First-principles data

We ran LDA on a 2D slab of Ge₂TeSe (space group Pmc2₁) (thickness of 4 layers) (remark: doubtful) and found that its ionization potential (IP) is 4.18 eV.
When the (110) surface of MgCdSe2 (space group I-42d) (10.6 Å film) is calculated with PBE0@PBE, the ionization potential (IP) is 6.97 eV.
In experiments on CdF2 (Fm-3m), the ionisation energy is 11.7 eV (photoemission threshold, Ar-sputtered and annealed surface, UPS). We ran PBE on cubic cadmium fluoride(111) surface (12.7 Å thin film) and found that its ionization potential (IP) is 8.27 eV.
We ran r2SCAN on a (010) film of YScInN3 (about 7 Å thick (on the ordered crystal's own axes), with Al for the outermost Y) and found that its ionization potential (IP) is 4.80 eV.